substitutional La on the Pt site in freestanding 1T-PtSe2 monolayer / r2SCAN+rVV10 + SOC (remark: such values missed their lab check) / charge-state transition level (0/+1) referenced to the VBM: -0.14 eV / charge-state transition level (0/+1) under the CBM: 1.54 eV / ε(+1/0) − E_vac: -5.89 eV / charge-state transition level (-1/0) referenced to the VBM: 0.75 eV / charge-state transition level (-1/0) under the CBM: 0.64 eV / ε(0/-1) − E_vac: -5.00 eV
beta-N4Si3, N on the Si site (NSi), total magnetic moment 1 μB for q = 0 and 0 μB for q = -1, metastable configuration at q = -1 / hybrid DFT (HSE06) / charge-state transition level (-1/0) referenced to the VBM: 2.33 eV / charge-state transition level (-1/0) under the CBM: 3.44 eV
2H-MoS2, F atom occupying a S lattice site (FS) / r2SCAN+rVV10 with HSE06 band edges (remark: a charge may not be stable; this method missed its lab check) / charge-state transition level (-1/0) referenced to the VBM: 1.38 eV / charge-state transition level (-1/0) under the CBM: 0.10 eV
HfO2 (Pca21), W on Hf's site / r2SCAN with HSE06 band edges (remark: spin-orbit coupling matters here, and is left out; less sure for a partly filled d or f shell; the host's gap may be too narrow) / charge-state transition level (+1/+2) referenced to the VBM: 2.96 eV / charge-state transition level (+1/+2) under the CBM: 3.12 eV / charge-state transition level (0/+1) referenced to the VBM: 3.30 eV / charge-state transition level (0/+1) under the CBM: 2.78 eV / charge-state transition level (-1/0) referenced to the VBM: 4.66 eV / charge-state transition level (-1/0) under the CBM: 1.42 eV
CuAu-I ordered In0.5Ga0.5As, Ga on the As site (GaAs), total magnetic moment 0 μB for q = 0 and 1 μB for q = -1 / DFT (r2SCAN) (remark: one charge would lose its carrier to a band; this method missed its lab check) / charge-state transition level (-1/0) referenced to the VBM: 0.38 eV / charge-state transition level (-1/0) under the CBM: -0.08 eV
tetragonal BaO3Ti, N interstitial (N_i) / G₀W₀@r2SCAN + r2SCAN relaxation energies (remark: the perfect host is probably unstable at 0 K; a lower state may be missing; the host's gap is unsure; not converged with the cell's size; not checked against measurements) / charge-state transition level (+2/+3) referenced to the VBM: 0.88 eV / charge-state transition level (-1/0) referenced to the VBM: 2.26 eV
cubic SZn, Sn atom occupying a Zn lattice site (SnZn), total magnetic moment 0 μB for q = +2 and 1 μB for q = +1 / hybrid DFT (HSE06) / charge-state transition level (+1/+2) referenced to the VBM: 1.63 eV / charge-state transition level (+1/+2) under the CBM: 1.74 eV
monoclinic ZrO2 (P21/c), vacancy of O, on the O site with 3 Zr neighbours at a mean 2.09 Å, net spin 1 μB at charge +1 and 0 μB at charge 0, in a metastable form at charge 0 / HISS (remark: this method missed its lab check) / charge-state transition level (0/+1) referenced to the VBM: 4.79 eV / charge-state transition level (0/+1) under the CBM: 1.35 eV
beta-CSi, Si vacancy (VSi), most stable configuration of each charge state / DD-r2SCAN (remark: the same atoms are lower as another defect; the spin is unsure; not checked against measurements) / charge-state transition level (0/+1) referenced to the VBM: 0.10 eV / pressure dependence of the (+1/0) level above E_V, d(E_T − E_V)/dP: 1 meV/GPa / pressure coefficient of the (+1/0) transition level relative to the conduction band, as depth below the CBM: -3 meV/GPa
alpha-GaN, F-P pair (F_i–P_N), most stable configuration of each charge state / hybrid DFT (HSE06) (remark: not checked against measurements) / charge-state transition level (-1/+1) referenced to the VBM: 1.50 eV / pressure dependence of the (+1/-1) level above E_V, d(E_T − E_V)/dP: 1 meV/GPa / pressure coefficient of the (+1/-1) transition level relative to the conduction band, as depth below the CBM: 37 meV/GPa
Zn_i in amorphous Al2SiO5, most stable site in each amorphous cell, cell-averaged / PBEsol on r2SCAN geometries (remark: not checked against measurements; a learned potential made the glass) / charge-state transition level (0/+2) referenced to the VBM: 2.37 eV
ordered Sc0.125Al0.875N (Cm), Ge atom occupying an Al lattice site (GeAl), ordered alloy, Wyckoff position 2a, coordinated by 4 N at an average distance of 1.91 Å / DD-RSH-CAM (remark: this method missed its lab check) / charge-state transition level (-1/+1) referenced to the VBM: 5.02 eV / charge-state transition level (-1/+1) under the CBM: 1.00 eV
zinc-blende InP (F-43m), Si on P's site / r2SCAN+rVV10 with HSE06 band edges (remark: this method missed its lab check) / charge-state transition level (-1/0) referenced to the VBM: 0.19 eV / charge-state transition level (-1/0) under the CBM: 1.22 eV; vs experiment: InP (F-43m): defect level above the valence band 0.03 eV (for Si, acceptor)
substitutional Zn on the Sn site in freestanding 1T-SnS2 monolayer / hybrid DFT (HSE06) (remark: the same atoms are lower as another defect; one charge is never the lowest in HSE06 (negative U); an unsure charge correction; such values missed their lab check) / charge-state transition level (+1/+2) referenced to the VBM: 0.82 eV / charge-state transition level (+1/+2) under the CBM: 1.71 eV / ε(+2/+1) − E_vac: -6.62 eV
alpha-Al2O3 (R-3c), P on Al's site, net spin 0 μB at charge 0 and 1 μB at charge -1 / DFT (r2SCAN) (remark: this method missed its lab check) / charge-state transition level (-1/0) referenced to the VBM: 5.19 eV / charge-state transition level (-1/0) under the CBM: 1.96 eV
ZnInGaO4 (R3m), Si on Zn's site / r2SCAN with HSE06 band edges + a hydrogenic model with r2SCAN's band mass (remark: the host's gap may be too narrow) / charge-state transition level (+1/+2) referenced to the VBM: 2.92 eV / charge-state transition level (+1/+2) under the CBM: 0.11 eV / charge-state transition level (0/+1) referenced to the VBM: 3.00 eV / charge-state transition level (0/+1) under the CBM: 0.03 eV
free-standing single layer of 1T-HfS2 with one adsorbed indium atom / r2SCAN+rVV10 (remark: a shallow level, mostly set by the cell's size; depends on the cell's size; such values missed their lab check) / charge-state transition level (0/+1) referenced to the VBM: 1.39 eV / charge-state transition level (0/+1) under the CBM: 0.24 eV / ε(+1/0) − E_vac: -5.32 eV
Si-I, Zn-C pair (ZnSi–CSi), total magnetic moment 1 μB for q = -1 and 0 μB for q = -2 / hybrid DFT (HSE06) / charge-state transition level (-2/-1) referenced to the VBM: 0.67 eV / charge-state transition level (-2/-1) under the CBM: 0.47 eV
hexagonal La2O3, Re atom occupying a La lattice site (ReLa) / r2SCAN with HSE06 band edges (remark: spin-orbit coupling matters here, and is left out; less sure for a partly filled d or f shell; r2SCAN misplaces the host's 4f levels; an unsure finite-size correction; the host's gap may be too narrow) / charge-state transition level (-4/-2) referenced to the VBM: 4.71 eV / charge-state transition level (-4/-2) under the CBM: 0.58 eV
interstitial O in amorphous In-Ga-Zn oxide (In:Ga:Zn = 2:1:2), at a site where it rests at charge 0 as a peroxide ion, with O bonded to Ga at 1.88 Å, Zn at 2.01 Å, and O bonded to In at 2.12 Å, Zn at 2.16 Å, In at 2.50 Å / DFT (r2SCAN) (remark: a learned potential made the glass; not checked against measurements, and a related check on crystals missed; one site in one model) / charge-state transition level (-2/0) referenced to the VBM: 0.56 eV
interstitial of Ga within the atomic layer of free-standing single-layer GaSe / hybrid DFT (HSE06) (remark: the same atoms are lower as another defect; such values missed their lab check) / charge-state transition level (0/+1) referenced to the VBM: 1.61 eV / charge-state transition level (0/+1) under the CBM: 1.23 eV / ε(+1/0) − E_vac: -4.70 eV / charge-state transition level (-1/0) referenced to the VBM: 1.94 eV / charge-state transition level (-1/0) under the CBM: 0.91 eV / ε(0/-1) − E_vac: -4.37 eV
diamond-cubic Ge, H-C pair (H_i–C_Ge), total magnetic moment 1 μB for q = 0 and 0 μB for q = -1, metastable configuration at q = -1 / DFT (r2SCAN) (remark: this method missed its lab check) / charge-state transition level (-1/0) referenced to the VBM: 0.39 eV / charge-state transition level (-1/0) under the CBM: 0.06 eV
rock-salt MgO, Ti atom occupying a Mg lattice site (TiMg) / G₀W₀@r2SCAN + r2SCAN relaxation energies (remark: less sure for a partly filled d or f shell; the host's gap may be too narrow; not converged with the cell's size; not checked against measurements) / charge-state transition level (+1/+2) referenced to the VBM: 3.75 eV
zinc-blende AlAs (F-43m), K atom occupying an Al lattice site (KAl) / r2SCAN with HSE06 band edges + a polaron self-interaction correction (remark: may be too deep) / charge-state transition level (-2/-1) referenced to the VBM: 1.60 eV / charge-state transition level (-2/-1) under the CBM: 0.48 eV
Ge vacancy in free-standing puckered monolayer GeSe / r2SCAN+rVV10 + SOC (remark: one charge is never the lowest in HSE06 (negative U); an unsure charge correction; such values missed their lab check) / charge-state transition level (-2/-1) referenced to the VBM: 1.12 eV / charge-state transition level (-2/-1) under the CBM: 0.45 eV / ε(-1/-2) − E_vac: -3.85 eV
substitutional C on the Se site in freestanding 1T-ZrSe2 monolayer / hybrid DFT (HSE06) (remark: a shallow level, mostly set by the cell's size; depends on the cell's size; one charge is never the lowest in HSE06 (negative U); such values missed their lab check) / charge-state transition level (-2/-1) referenced to the VBM: 0.43 eV / charge-state transition level (-2/-1) under the CBM: 0.78 eV / ε(-1/-2) − E_vac: -5.75 eV
an extra Al atom in amorphous SiOCN with 11% H, mean over cells' lowest sites / DD-PBE0 on r2SCAN geometries (remark: not checked against measurements; the glass is a bond-switching model) / charge-state transition level (+1/+3) referenced to the VBM: 2.03 eV / charge-state transition level (0/+1) referenced to the VBM: 4.46 eV
YAG (Al5O12Y3) (Ia-3d), As atom occupying an Y lattice site (AsY) / r2SCAN with HSE06 band edges (remark: a charge may not be stable; the host's gap may be too narrow) / charge-state transition level (+1/+2) referenced to the VBM: 1.50 eV / charge-state transition level (+1/+2) under the CBM: 4.76 eV / charge-state transition level (0/+1) referenced to the VBM: 1.66 eV / charge-state transition level (0/+1) under the CBM: 4.59 eV
B-O5Ta2 (C2/c), Pt interstitial (Pt_i) / hybrid DFT (HSE06) (remark: a lower state may be missing; spin-orbit coupling matters here, and is left out; less sure for a partly filled d or f shell; the host's gap is unsure; this method missed its lab check) / charge-state transition level (+2/+4) referenced to the VBM: 2.62 eV / charge-state transition level (+2/+4) under the CBM: 2.14 eV / charge-state transition level (0/+2) referenced to the VBM: 2.89 eV / charge-state transition level (0/+2) under the CBM: 1.87 eV
zircon-type O4SiZr, oxygen divacancy (VO–VO), most stable configuration of each charge state / DFT (r2SCAN) (remark: its two charges lie on unlike sites or axes; not checked against measurements) / charge-state transition level (+1/+4) referenced to the VBM: 2.49 eV / pressure dependence of the (+4/+1) level above E_V, d(E_T − E_V)/dP: -17 meV/GPa / pressure coefficient of the (+4/+1) transition level relative to the conduction band, as depth below the CBM: 44 meV/GPa
Cl_ad on free-standing puckered single-layer SnS / dielectric-dependent range-separated hybrid r2SCAN (remark: one charge is never the lowest in HSE06 (negative U); such values missed their lab check) / charge-state transition level (0/+1) referenced to the VBM: 1.34 eV / charge-state transition level (0/+1) under the CBM: 1.75 eV / ε(+1/0) − E_vac: -4.34 eV / charge-state transition level (-1/0) referenced to the VBM: 1.25 eV / charge-state transition level (-1/0) under the CBM: 1.83 eV / ε(0/-1) − E_vac: -4.42 eV
Ge_B–V_N complex in free-standing monolayer h-BN / rev-vdW-DF2 (remark: such values missed their lab check) / charge-state transition level (+1/+2) referenced to the VBM: -1.65 eV / ε(+2/+1) − E_vac: -7.63 eV / charge-state transition level (0/+1) referenced to the VBM: -0.04 eV / ε(+1/0) − E_vac: -6.01 eV / charge-state transition level (-1/0) referenced to the VBM: 3.95 eV / ε(0/-1) − E_vac: -2.02 eV